Compound; Space group; Functional; Result
rhombohedral CaHf4N5; R-3m; r2SCAN meta-GGA; "imaginary part of the interband dielectric function at 3 eV 1.1; imaginary part of the interband dielectric function at 5 eV 3.7"
Y3PdTe2; C2/m; r2SCAN+rVV10; "imaginary part of the interband dielectric function at 0.5 eV 54; imaginary part of the interband dielectric function at 0.75 eV 29; imaginary part of the interband dielectric function at 1 eV 15; imaginary part of the interband dielectric function at 1.25 eV 7.8; imaginary part of the interband dielectric function at 1.5 eV 5.0; imaginary part of the interband dielectric function at 2 eV 5.3"
monoclinic Hf4AuSi4; C2/m; r2SCAN meta-GGA; "imaginary part of the interband dielectric function at 0.5 eV 28; imaginary part of the interband dielectric function at 0.75 eV 34; imaginary part of the interband dielectric function at 1 eV 35; imaginary part of the interband dielectric function at 1.25 eV 32; imaginary part of the interband dielectric function at 1.5 eV 25; imaginary part of the interband dielectric function at 2 eV 19"
tetragonal Sc3Zn2Ga; P4/mmm; r2SCAN meta-GGA; "imaginary part of the interband dielectric function at 3 eV 14; imaginary part of the interband dielectric function at 5 eV 8.0"
monoclinic LaRhZn11; C2/m; r2SCAN meta-GGA; "imaginary part of the interband dielectric function at 0.5 eV 128; imaginary part of the interband dielectric function at 0.75 eV 73; imaginary part of the interband dielectric function at 1 eV 48; imaginary part of the interband dielectric function at 1.25 eV 39; imaginary part of the interband dielectric function at 1.5 eV 29; imaginary part of the interband dielectric function at 2 eV 23"
quaternary Heusler MnFeCoSi; -; r2SCAN meta-GGA; "imaginary part of the interband dielectric function at 3 eV 33; imaginary part of the interband dielectric function at 5 eV 8.6"
CaSc2Cu4Si4; Immm; r2SCAN meta-GGA; "imaginary part of the interband dielectric function at 3 eV 16; imaginary part of the interband dielectric function at 5 eV 9.2"
orthorhombic Ag7Au5; Pmm2; r2SCAN meta-GGA; "imaginary part of the interband dielectric function at 0.5 eV 64; imaginary part of the interband dielectric function at 0.75 eV 18; imaginary part of the interband dielectric function at 1 eV 7.5; imaginary part of the interband dielectric function at 1.25 eV 3.7; imaginary part of the interband dielectric function at 1.5 eV 2.1; imaginary part of the interband dielectric function at 2 eV 0.91"